| crystal | symmetry | case | method | remark | result |
|---|---|---|---|---|---|
| bixbyite indium(III) oxide | Ia-3, No. 206 | N_O-N_O associate, C2-symmetric defect with net charge +1 | r²SCAN | - | d(N–N) at the defect 1.410 Å; total spin magnetic moment 1 μB |
| wurtzite AlN | P63mc | Ga on Al's site next to interstitial N, charge +1, Cs symmetry | HSE06 at r2SCAN's lattice | - | d(N–N) at the defect 1.259 Å |
| pristine (0001) facet of β-phase Si3N4 | - | N atom (bonded to N, and to N and Si of the surface) of intact adsorbed N2O, θ = 0.67 nm⁻² | r2SCAN+rVV10 | the surface is metastable, as it has a lower form | bond length d(N-N) 1.26 Å; N–N bond length to the surface 1.37 Å; d(N–Si_surf) 2.16 Å; vertical distance above the highest heavy atom of the adsorbate-free surface 0.5 Å |